First-principles data

The point defect V(O) (q = 0) in Mg₂Ge₃O₈ in P4₃32 was studied in r2SCAN, where its change of the net moment by a vacancy equals 0.00 μB.
The point defect V(Cu) (q = 0) in ThCu₂Rb₂Se₄ in C2/m was studied in r2SCAN, where its change of the net moment by a vacancy equals 0.00 μB.
The point defect V(Se) (q = 0) in BiLa₃Se₆ in Pnnm was studied in r2SCAN+rVV10, where its change of the net moment by a vacancy equals 0.00 μB.
The point defect V(Cd) (q = 0) in Cd₄CsAs₃ in P4/mmm was studied in r2SCAN, where its change of the net moment by a vacancy equals 0.00 μB.
The point defect V(Te) (q = 0) in Sb₃AsTe₃ in R3m was studied in r2SCAN, where its change of the net moment by a vacancy equals 0.00 μB.
A neutral N vacancy in CrHf4N5 in R-3m was studied in r2SCAN, where its change of the net moment by a vacancy equals 1.29 μB.
The point defect V(Te) (q = 0) in Sc₆BiTe₅ in C2/m was studied in r2SCAN+rVV10, where its change of the net moment by a vacancy equals 0.00 μB.
A neutral Ir vacancy in IrS2 in P-3m1 was studied in r2SCAN, where its change of the net moment by a vacancy equals 0.00 μB.
The point defect V(S) (q = 0) in ordered Hg₀.₂Cd₀.₈S in R3m was studied in r2SCAN+rVV10, where its change of the net moment by a vacancy equals 0.00 μB.
Within r2SCAN+rVV10, the point defect V(Cd) (q = 0) in ordered Mg₀.₄Cd₀.₆Se in I4̄m2 is found to have a change of the net moment by a vacancy of 0.00 μB.
The point defect V(N) (q = 0) in ZnHf₄N₂ in Cmcm was studied in r2SCAN, where its change of the net moment by a vacancy equals 0.00 μB.
The point defect V(Nb) (q = 0) in IrNbGe in Pnma was studied in r2SCAN, where its change of the net moment by a vacancy equals 0.00 μB.